First-principles data

With r2SCAN with HSE06 band edges, we obtain for an Ag antisite on the Bi site (Ag_Bi) in AgBi2InS5 [Cmc21, orthorhombic] (site 4a: 0 0.35 0.28) (remark: further charges may be stable) a transition level above valence band (0/-2) of 0.52 eV and a transition level below conduction band (0/-2) of 1.34 eV. With DFT-HSE06, we obtain for I vacancy in Rb3Tl2I5 [C2/m] (site 2c at 0 0 0.5) a transition level above valence band (+1/0) of 2.92 eV, a transition level below conduction band (+1/0) of 0.88 eV, a transition level above valence band (0/-1) of 3.27 eV and a transition level below conduction band (0/-1) of 0.54 eV. Calculations on a H interstitial (H_i) in Cu2Ga2Se3S [C2, monoclinic] with r2SCAN with HSE06 band edges yield a transition level above valence band (+1/-1) of 1.01 eV and a transition level below conduction band (+1/-1) of 0.52 eV. With DD-RSH-CAM, we obtain for an Ag vacancy (V_Ag) in stannite Ag2CdSnS4 (remark: further charges may be stable) a transition level above valence band (+1/-1) of 0.33 eV and a transition level below conduction band (+1/-1) of 1.41 eV. With DFT-HSE06, we obtain for Sr vacancy in Sr2GaSiP [P21/m] (site 2e at 0.18 0.25 0.4) (remark: further charges may be stable) a transition level above valence band (0/-2) of 0.39 eV and a transition level below conduction band (0/-2) of 0.05 eV. Calculations on a H interstitial (H_i) in α-molybdenum trioxide with r2SCAN+rVV10 with HSE06 band edges (remark: further charges may be stable) yield a transition level above valence band (+1/0) of 2.14 eV and a transition level below conduction band (+1/0) of 1.14 eV. Calculations on Mo on Nb's site in R-Nb2O5 [C2/m] with DFT-HSE06 yield a transition level above valence band (+1/0) of 2.65 eV and a transition level below conduction band (+1/0) of 1.16 eV. With DFT-HSE06, we obtain for a complex of a Mg-on-Zn substitution and a N-on-O substitution (Mg_Zn–N_O) in InGaZnO4 (IGZO) [P2/m, monoclinic] (chemically ordered alloy) (remark: Mg_Zn–N_O(+4) has rearranged away from the named sites; Mg_Zn–N_O(+4) may not be converged) a transition level above valence band (+4/0) of 0.92 eV and a transition level below conduction band (+4/0) of 2.06 eV. With DD-RSH-CAM, we obtain for a Mn-on-Sc substitution (Mn_Sc) in Sc2TeO6 (scandium tellurate) [P42/mnm, tetragonal] (remark: further charges may be stable) a transition level above valence band (+1/0) of 1.19 eV, a transition level below conduction band (+1/0) of 4.76 eV, a transition level above valence band (0/-1) of 2.60 eV, a transition level below conduction band (0/-1) of 3.36 eV, a transition level above valence band (-1/-4) of 5.36 eV and a transition level below conduction band (-1/-4) of 0.59 eV. With r2SCAN with HSE06 band edges, we obtain for an O self-interstitial (O_i) in post-perovskite magnesium metagermanate [Cmcm, orthorhombic] a transition level above valence band (+1/0) of 1.46 eV, a transition level below conduction band (+1/0) of 3.27 eV, a transition level above valence band (0/-2) of 4.30 eV and a transition level below conduction band (0/-2) of 0.43 eV. With DD-RSH-CAM, we obtain for a Mg-on-Na substitution (Mg_Na) in KNa2YSi6O15 [Imma, orthorhombic] (remark: further charges may be stable) a transition level above valence band (+1/-1) of 8.83 eV and a transition level below conduction band (+1/-1) of 0.76 eV. Calculations on a Sn-on-Bi substitution (Sn_Bi) in BiMg2O2(PO4) [Pnma, orthorhombic] with DFT-HSE06 yield a transition level above valence band (+1/0) of 1.79 eV, a transition level below conduction band (+1/0) of 3.29 eV, a transition level above valence band (0/-1) of 2.56 eV and a transition level below conduction band (0/-1) of 2.52 eV.